Calculated properties

Formula, Space group, System, Theory, Remark, Result
aqueous cleavage of the Si-O bond of Si(OSi(OH)3)(OH)2-OSi(OH)3 (a cluster model of SiO2) by H3PO4, -, "3 extra explicit H2O, [etchant] = 1 M, associative alternative to the lowest pathway found", PBE0-D3(BJ)/SMD//B3LYP-D4, this method missed its lab check, Gibbs free energy of activation ΔG‡ at 25 °C for the greatest climb from the reactants or any previously reached minimum 61.1 kJ/mol
gaseous ScMe, -, name: methylscandium, ωB97M-V//ωB97X-D3(BJ), "spin-contaminated; not a one-electron transition, so may not be a spectrum's first strong band", Sc 4s character of the orbital vacated on vertical ionization 68 %; Sc 3d character of the orbital vacated on vertical ionization 22 %; vacated-MO fraction outside the free atoms' occupied AO shells (vertical ionization) 10 %; hole-orbital RMS radius (vertical ionisation) 1.9 Å
bare TiN(100), -, "reaction [C4H12NSi]* + Mo(NMe2)4 → NMe2* + [C4H12NSi]Mo(NMe2)3* (Mo(NMe2)4 = tetrakis(dimethylamido)molybdenum) at a full inhibitor layer of bis(dimethylamino)dimethylsilane (bound by SiMe2(NMe2)2 → SiC4H12N* + C2H6N*; 1.1 per nm²), 1.78 nm² cell, gas at 10 Pa", transition-state theory on r²SCAN+rVV10, "not checked against measurements; a higher saddle may lie on the way; from a constrained structure, not a true saddle; its electronic state is in doubt; with estimated vibrations", "log10 of the pre-exponential factor for the reaction from the adsorbed state in s⁻¹ at 250 °C 8.0; log10 of the surface reaction rate constant relative to the adsorbed state, k in s⁻¹, T = 250 °C -31.1"
amorphous TiO2 with 4.1 OH/nm², -, "reaction O-H* + Mo(NMe2)4 → O-Mo(NMe2)3* + HNMe2 (Mo(NMe2)4 = tetrakis(dimethylamido)molybdenum), 1.46 nm² periodic slab model", HSE06-D3(BJ)//r²SCAN+rVV10, r2SCAN+rVV10 missed its lab check on barriers; a lower path may exist; an electron probably moves on adsorption; one patch of a glass that a learned potential made, activation barrier from the adsorbed state 0.95 eV
amorphous Al2O3 with 7.2 OH/nm², -, "reaction C6H6O3P* + H* → PhPO3H2 at a full inhibitor layer of phenylphosphonic acid (bound by PhPO3H2 + OH* → PC6H6O3* + H2O; 3.6 per nm²), 1.11 nm² periodic slab model", r²SCAN+rVV10, this method missed its lab check on layers' densities and losses; one patch of a glass that a learned potential made; other bonds change too; the slab has a lower form, "ΔE_rxn to the adsorbed products 1.57 eV; reaction energy ΔE, products fully separated 4.34 eV; byproduct desorption energy, E_des 2.77 eV"
amorphous 5:1:6 indium-gallium-zinc oxide, -, "O atom (bonded to 2 In and 1 Zn at 1.95 to 2.07 Å), defect-free, melt-quenched sample 1", HSE06 on r²SCAN geometries, such values missed their lab check; a learned potential made the glass, ¹⁷O quadrupolar coupling constant C_Q 4.10 MHz
hafnium zirconium oxide (HfZrO4), Pc, "Cu incorporated on the Hf sublattice (Cu_Hf), polar orthorhombic phase, Hf and Zr in alternate (001) planes, charge -2, spin 1/2, about C1 symmetry, nucleus: Cu with 5 O at 1.99 to 2.21 Å, part of the defect and with the most spin", PBEsol on HSE06 geometries, "transition-metal guests' couplings missed their lab check; much of the isotropic part may be the PAW potential's error; the orbital term is left out, and may be large", A_iso(⁶³Cu) -212 MHz
a-InGaZnO4 (cooling rate 270 K/ps), -, "O atom (bonded to 2 In and 1 Ga at 1.91 to 2.10 Å), defect-free, melt-quenched sample 4", r²SCAN with semicore states, such values missed their lab check; a learned potential made the glass, ¹⁷O quadrupolar coupling constant C_Q 4.90 MHz
gas-phase reaction TeCl(SMe) → TeCl + SMe, -, -, a collision-limit estimate on PBE0-D3(BJ), not checked against measurements; spin-orbit coupling is treated only roughly, "maximum possible log10 k∞ at 200 °C, k∞ in s⁻¹ -6.9; maximum possible log10 k∞ at 300 °C, k∞ in s⁻¹ -2.7; maximum possible log10 k∞ at 400 °C, k∞ in s⁻¹ 0.2"
gas-phase electron-impact dissociative ionization LuBr + e⁻ → Lu⁺ + Br + 2e⁻, -, -, CCSD(T)//ωB97X-D3(BJ), "not checked against measurements; includes a large, rough spin-orbit shift", thermodynamic threshold energy at 0 K 10.14 eV
amorphous Si3N4 with 4.3 NH2 and 4.3 NH per nm², -, "Ti atom (bonded to 4 N, and to N of the surface) of intact adsorbed Ti(NMe2)4, coverage 0.86 per nm²", r²SCAN ΔSCF on r²SCAN+rVV10 geometries, "not checked against measurements; one small patch, and a learned potential made the glass; the surface is metastable, as it has a lower form; partly dissociated, with a bond stretched by over 18%; a bond of the surface opens; less sure for a transition metal in a compound", initial-state part of the Ti 2p3/2 shift (relative to Ti bonded to 4 N in gaseous Ti(NMe2)4) 0.81 eV
unimolecular decomposition of MnH(CO)(g) to Mn(CO)(g) and H(g), -, -, CCSD(T)//ωB97X-D3(BJ), "not checked against measurements; spin-contaminated; a ligand is only loosely held, with no true bond", BDE at 0 K 2.04 eV
"slab model of the tetragonal ZrO2 (101) surface (P42/nmc, free-standing, 5 cation layers)", -, "hkl in the 3.6 × 3.6 × 5.2 Å cell setting, O → 2 F substitution at a coverage of 4 per 45 Å² on each surface", r²SCAN+rVV10, not checked against measurements; it may have no barrier to the lower form; only metastable, average bond length d_avg of F at the surface (cation coordination number 1) 1.87 Å; average net Bader charge of F with 1 cation neighbor at the surface -0.64 e; ⟨M–F⟩ bond length of 2-coordinated surface F atoms 2.17 Å; ⟨q_Bader⟩ of surface F_2c -0.76 e; ⟨M–F⟩ bond length of 3-coordinated surface F atoms 2.27 Å; ⟨q_Bader⟩ of surface F_3c -0.78 e
amorphous SiO2 with 4.1 OH per nm², -, "reaction O-[C4H12NSi]* + Hf(MeCp)2Me(OMe) → O-Hf(MeCp)2(OMe)* + [C4H12NSi]Me (Hf(MeCp)2Me(OMe) = methoxo(methyl)bis(methylcyclopentadienyl)hafnium) at a full inhibitor layer of bis(dimethylamino)dimethylsilane (bound by SiMe2(NMe2)2 + H* → SiC4H12N* + C2H7N; 2.1 per nm²), 1.45 nm² cell, gas at 10 Pa", transition-state theory on optB88-vdW//r²SCAN+rVV10, not checked against measurements; a higher saddle may lie on the way; an unconfirmed saddle; one patch of a glass that a learned potential made; the slab has a lower form; with estimated vibrations, "log10 of the surface reaction rate constant relative to the adsorbed state, k in s⁻¹, T = 250 °C -15.1"
Zr-substituted wurtzite Al0.75Sc0.25N (cation-site fraction 6.25%) with compensating cation vacancies (cation-site fraction 2.08%), -, "(0001) thin film under +3% biaxial strain, one quasirandom Al32Sc12Zr3N48 supercell", DFT (r2SCAN), the same calculation in r2SCAN+rVV10 missed its lab check, high-frequency relative permittivity ε_∞ perpendicular to c 5.08; high-frequency dielectric constant parallel to the c axis 5.44
third transition state in the aqueous cleavage of the Ti-N bond of Ti(OH)3-NH2 (a cluster model of the oxidised surface of a nitride of Ti) by HF2⁻, -, "3 further explicit waters, etchant at 1 mol/L, a path on which the metal first binds the new group; at this point: Ti-N breaks", B3LYP-D4/C-PCM, -, Ti-N bond distance (bond to the leaving group) 3.104 Å; imaginary frequency magnitude 98 cm-1
"dissociative attachment of a free electron to Hf(O)H (gas phase, products HfO⁻ and H)", -, -, PBE0-D3(BJ)//ωB97X-D3(BJ), not checked against measurements, thermodynamic threshold energy at 0 K 1.62 eV
dissociative ionization of gaseous CFBrI into CFBr + I⁺ + 2 e⁻ by electron impact, -, -, CCSD(T)//ωB97X-D3(BJ), not checked against measurements, thermodynamic threshold energy at 0 K 11.47 eV
fluorite-type CoSi2, -, In incorporated on the Si sublattice (In_Si), RPBE, not checked against measurements, "diagonal component of the isotropic elastic dipole tensor, P_11 = P_22 = P_33 (positive for lattice expansion) 12.3 eV"
change from octahedral [GeF2(OH)2(H2O)2] (S = 0) to trigonal bipyramidal [GeF2(OH)2(H2O)] (S = 0) in aqueous medium, -, reaction balanced with liquid water, ωB97M-V/SMD//B3LYP-D4 with 12 explicit outer waters and a learned potential's vibrations, not checked against measurements; unsure by about 10 kJ/mol, "standard Gibbs energy change (ΔG°, 25 °C) 10.0 kJ/mol"
gas-phase ligand exchange Mo(CH2CHCH2)Cp(CO)2 + AlH3 → MoHCp(CO)2 + AlH2(CH2CHCH2), -, -, transition-state theory with Eckart tunneling on PBE0-D3(BJ)//ωB97X-D3(BJ), not checked against measurements; one step's saddle wasn't found in DFT; the pair may be trapped as a complex, "log10 k at 100 °C (high-pressure limit, k in cm³ molecule⁻¹ s⁻¹) -24.0; log10 k at 200 °C (high-pressure limit, k in cm³ molecule⁻¹ s⁻¹) -20.4; log10 k at 300 °C (high-pressure limit, k in cm³ molecule⁻¹ s⁻¹) -18.7; log10 k at 400 °C (high-pressure limit, k in cm³ molecule⁻¹ s⁻¹) -17.8"
the reaction HCl* + O* → OH* + Cl* on Al-terminated Al3Ti(110), -, -, harmonic transition-state theory on RPBE//rev-vdW-DF2, no saddle was found on the path, "log10(k_rev/s⁻¹) at 300 °C, per site at unit coverages 8.6"
diamond cubic Si, Fd-3m, "vanadium substitutional, charge 0, spin 1/2, about D2d symmetry, nucleus: Si with 4 Si at 2.35 to 2.36 Å, 5.98 Å from the atom with the most spin, mean of 8 alike", hybrid DFT (HSE06), the ground state is unsure; sensitive to the k-mesh, local spin population from Voronoi analysis -0.008 electrons; spin-up minus spin-down s occupation in the atom's PAW sphere -0.001 electrons; p-orbital spin population in the atom's PAW sphere -0.003 electrons
α-GeSe, Pnma, interstitial Ni, r²SCAN+rVV10, -, nickel Bader net charge at a total defect charge of +1 0.10 e; nickel Bader net charge at a total defect charge of 0 -0.01 e
"Ca-doped m-HfO2 (P21/c), 6.25 cat% Ca, with 3.12% compensating O vacancies", -, "Hf30Ca2O62 SQS supercell, one configuration, matched to the polar phase's (111) plane at +2% biaxial strain, own lowest-energy orientation", DFT (r2SCAN), not checked against measurements, "mean static relative permittivity at constant strain 18.1; static κ normal to the film at fixed strain, with the long axis about 55° and the 2-fold axis about 55° off the film normal and the normal in the obtuse angle 18.5; mean high-frequency relative permittivity 4.54; minimum principal static dielectric constant (clamped, constant strain) 15.2; intermediate principal clamped static permittivity ε^S 18.8; highest principal static k value at fixed strain 20.3"
the Cu adatom on fcc Cu(111), -, "in a larger cell of 150 sites, ideal cut", DFT (PBEsol), not checked against measurements, bulk-referenced formation energy 0.95 eV
reaction Al(acac)Cl2* → AlCl2* + acac* on Al-terminated θ-CuAl2(001), -, acac: acetylacetonate, RPBE//rev-vdW-DF2, an adsorbate has partly split; DFT didn't follow the whole path, activation energy (E_a) relative to the adsorbed reactant state 1.00 eV
zinc-blende GaAs, -, "Mn incorporated on the Ga sublattice (Mn_Ga), spin magnetic moments of 4 and 5 μB in charge states 0 and -1, respectively", HISS, depends on the cell's size; such values missed their lab check, emission bandwidth at 0 K for electron capture by a center of charge 0 0.09 eV
gaseous Ga(CF3), -, name: (trifluoromethyl)gallium, binary-encounter-Bethe (BEB) theory on Hartree-Fock orbitals with an ωB97M-V threshold, not checked against measurements, total electron ionization cross section at 70 eV 6.97 Å²; total electron ionization cross section at 100 eV 7.33 Å²; total electron ionization cross section at 200 eV 6.64 Å²; total electron ionization cross section at 500 eV 4.46 Å²; total electron ionization cross section at 1000 eV 2.90 Å²
amorphous fluorinated silicon oxide (SiOF) with 7 at.% fluorine (simulation cell Si36F8O68), -, "reaction Si-O + HCl → Si-Cl + H-O of one molecule with one Si-O bond, one representative site, d(Si–O) = 1.62 Å, ∠Si–O–Si = 142°, attacked Si bound to 4 O, leaving O to 2 Si", rev-vdW-DF2 on r²SCAN+rVV10 geometries, not checked against measurements; the glass is a bond-switching model, energy of the molecular precursor state relative to the gas-phase molecule plus the empty glass -0.44 eV
amorphous 2:1:2 indium-gallium-zinc oxide, -, "O atom (bonded to 2 In and 2 Zn; 2.63 Å from the defect) at an O vacancy holding one H (charge -1; as H on metal; the missing O was bonded to 3 In and 1 Ga; nearest metals Ga at 1.6 Å, In at 2.2 Å, In at 2.4 Å, In at 2.5 Å and Ga at 3.4 Å)", HSE06 on r²SCAN geometries, "such values missed their lab check; a learned potential made the glass; it may ionize in a larger cell; metals trap two of the electrons, and in HSE06 such forms are almost never as stable as charge +1; includes a lasting rearrangement of the glass", ¹⁷O quadrupolar coupling constant C_Q -1.83 MHz
"Mo (110), bare", -, "reaction MoOCl4 → MoOCl3* + Cl* at a full inhibitor layer of butanethiol (bound by BuSH → C4H9S* + ½ H2; 5.9 per nm²), less one molecule per cell,, 1.54 nm² periodic slab model", r²SCAN+rVV10, "not checked against measurements; the inhibitors move aside, over an unknown barrier", energy of the adsorbed products relative to the separated reactants -4.94 eV